Cu2La4O (space group I4/mmm, tetragonal) by r2SCAN+rVV10 → density 6.59 g/cm³, energy above competing phases 50 meV/atom, cohesive energy 4.94 eV/atom, states at Fermi level 0.84 per eV per atom
BaGaBi2 (space group I4/mmm) by r2SCAN → density 7.67 g/cm³, energy above competing phases 81 meV/atom, cohesive energy 2.91 eV/atom, states at Fermi level 0.32 per eV per atom
HfBaN2 (space group P4/nmm, tetragonal) by r2SCAN → density 7.97 g/cm³, energy above competing phases -115 meV/atom, cohesive energy 6.07 eV/atom
CdMg3S4 (space group P-43m, cubic) by r2SCAN → density 2.79 g/cm³, energy above competing phases 24 meV/atom, cohesive energy 3.69 eV/atom
Ge2VO6 (space group P42/mnm, tetragonal) by r2SCAN+U → density 5.69 g/cm³, energy above competing phases -5 meV/atom
RbLiMnTe2 (space group I-4m2) by r2SCAN+rVV10 → density 4.44 g/cm³, energy above competing phases -25 meV/atom, cohesive energy 3.24 eV/atom
Ta2InBiO8 (space group P2/c, monoclinic) by r2SCAN+rVV10 → density 8.94 g/cm³, energy above competing phases 10 meV/atom, cohesive energy 6.29 eV/atom
ZnTbCsO3 (space group Cmcm, orthorhombic) by r2SCAN → density 6.15 g/cm³, energy above competing phases 23 meV/atom